First-principles data

Hf₀.₅Zr₀.₅O₂ in the tetragonal P42/nmc structure with Er replacing 6.25% of the cations, charge-balanced by vacancies on 1.56% of the O sites, clamped to the polar phase's (001) plane at -2% biaxial strain, in its own lowest orientation, one quasi-random Hf15Zr15Er2O63 cell; r²SCAN+rVV10 (remark: this method missed its lab check); energy relative to the polar orthorhombic Pca2_1 film 10.1 meV per formula unit
antipolar orthorhombic Pbca Hf₀.₅Zr₀.₅O₂ with a gadolinium cation fraction of 12.5% and a compensating oxygen-vacancy concentration of 3.12% of O sites, clamped to the polar phase's (001) plane at +2% biaxial strain, in its own lowest orientation, one quasi-random Hf14Zr14Gd4O62 cell; GGA-PBEsol (remark: not checked against measurements); energy relative to the polar orthorhombic Pca2_1 film -13.9 meV per formula unit
tetragonal P42/nmc Hf₀.₅Zr₀.₅O₂ with N occupying 3.12% of anion sites and compensating V_O on 1.56% of O sites, clamped to the polar phase's (111) plane at +2% biaxial strain, in its own lowest orientation, one quasi-random Hf16Zr16O61N2 cell; r2SCAN meta-GGA (remark: the same calculation in r2SCAN+rVV10 missed its lab check; the tetragonal cell is distorted, and is tetragonal only on average); energy relative to the polar orthorhombic Pca2_1 film 9.9 meV per formula unit
antipolar orthorhombic (Pbca) ZrO2 with Er on 6.25% of the cation sites and compensating vacancies on 1.56% of the O sites, clamped to the polar phase's (001) plane at -2% biaxial strain, in its own lowest orientation, one quasi-random Zr30Er2O63 cell; r²SCAN+rVV10 (remark: not checked against measurements); energy relative to the polar orthorhombic Pca2_1 film -39.9 meV per formula unit
Hf₀.₅Zr₀.₅O₂ in the tetragonal P42/nmc structure with La replacing 12.5% of the cations, charge-balanced by vacancies on 3.12% of the O sites, clamped to the polar phase's (001) plane at +2% biaxial strain, in its own lowest orientation, one quasi-random Hf14Zr14La4O62 cell; r2SCAN meta-GGA (remark: the same calculation in r2SCAN+rVV10 missed its lab check; the polar phase is strongly distorted; the tetragonal cell is distorted, and is tetragonal only on average); energy relative to the polar orthorhombic Pca2_1 film 3.1 meV per formula unit
antipolar orthorhombic Pbca Hf₀.₅Zr₀.₅O₂ with an uncompensated oxygen-vacancy concentration of 1.56% of O sites, clamped to the polar phase's (111) plane at +2% biaxial strain, in its own lowest orientation, one quasi-random Hf16Zr16O63 cell; DFT-LDA (remark: not checked against measurements); energy relative to the polar orthorhombic Pca2_1 film -10.0 meV per formula unit
HfO₂ in the tetragonal P42/nmc structure with Y replacing 6.25% of the cations, charge-balanced by vacancies on 1.56% of the O sites, clamped to the polar phase's (111) plane at -3% biaxial strain, in its own lowest orientation, one quasi-random Hf30Y2O63 cell; r²SCAN+rVV10 (remark: this method missed its lab check; the tetragonal cell is distorted, and is tetragonal only on average); energy relative to the polar orthorhombic Pca2_1 film -21.4 meV per formula unit
polar o-HfO₂ with 12.5% of the cations replaced by Ti, clamped to the polar phase's (111) plane at -2% biaxial strain, in its own lowest orientation, one quasi-random Hf28Ti4O64 cell; GGA-PBEsol (remark: not checked against measurements); energy relative to the polar orthorhombic Pca2_1 film 0.0 meV per formula unit
polar orthorhombic (Pca21) HfO₂ with Be on 3.12% of the cation sites and compensating vacancies on 1.56% of the O sites, clamped to the polar phase's (111) plane at -2% biaxial strain, in its own lowest orientation, one quasi-random Hf31BeO63 cell; r²SCAN+rVV10 (remark: not checked against measurements); energy relative to the polar orthorhombic Pca2_1 film 0.0 meV per formula unit
antipolar orthorhombic (Pbca) ZrO2 with Ga on 6.25% of the cation sites and compensating vacancies on 1.56% of the O sites, clamped to the polar phase's (001) plane at -3% biaxial strain, in its own lowest orientation, one quasi-random Zr30Ga2O63 cell; r²SCAN+rVV10 (remark: not checked against measurements); energy relative to the polar orthorhombic Pca2_1 film -64.4 meV per formula unit
vacancy-compensated Sc-doped HfO₂ (monoclinic, P21/c) with 6.25% Sc on cation sites and 1.56% vacancies on O sites, clamped to the polar phase's (001) plane at +3% biaxial strain, in its own lowest orientation, one quasi-random Hf30Sc2O63 cell; r2SCAN meta-GGA (remark: not checked against measurements); energy relative to the polar orthorhombic Pca2_1 film -125.4 meV per formula unit
vacancy-compensated Ca-doped Hf₀.₅Zr₀.₅O₂ (monoclinic, P21/c) with 6.25% Ca on cation sites and 3.12% vacancies on O sites, clamped to the polar phase's (001) plane at -2% biaxial strain, in its own lowest orientation, one quasi-random Hf15Zr15Ca2O62 cell; DFT-LDA (remark: not checked against measurements); energy relative to the polar orthorhombic Pca2_1 film -12.7 meV per formula unit
tetragonal (P42/nmc) ZrO2 with Sr on 6.25% of the cation sites and compensating vacancies on 3.12% of the O sites, clamped to the polar phase's (111) plane at -2% biaxial strain, in its own lowest orientation, one quasi-random Zr30Sr2O62 cell; GGA-PBEsol (remark: the same calculation in r2SCAN+rVV10 missed its lab check); energy relative to the polar orthorhombic Pca2_1 film -30.1 meV per formula unit
tetragonal HfO₂ in P42/nmc with non-compensating O vacancies at 3.12% of the O sites, clamped to the polar phase's (001) plane at -2% biaxial strain, in its own lowest orientation, Hf32O62 cell; r2SCAN meta-GGA (remark: the same calculation in r2SCAN+rVV10 missed its lab check; the tetragonal cell has distorted in this method); energy relative to the polar orthorhombic Pca2_1 film 60.4 meV per formula unit
antipolar orthorhombic Pbca HfO₂ with a lanthanum cation fraction of 12.5% and a compensating oxygen-vacancy concentration of 3.12% of O sites, clamped to the polar phase's (001) plane at +2% biaxial strain, in its own lowest orientation, one quasi-random Hf28La4O62 cell; r2SCAN meta-GGA (remark: not checked against measurements; the polar phase is strongly distorted); energy relative to the polar orthorhombic Pca2_1 film -7.7 meV per formula unit
antipolar orthorhombic Pbca HfO₂ with a barium cation fraction of 6.25% and a compensating oxygen-vacancy concentration of 3.12% of O sites, clamped to the polar phase's (001) plane at 0% biaxial strain, in its own lowest orientation, one quasi-random Hf30Ba2O62 cell; GGA-PBEsol (remark: not checked against measurements); energy relative to the polar orthorhombic Pca2_1 film -23.2 meV per formula unit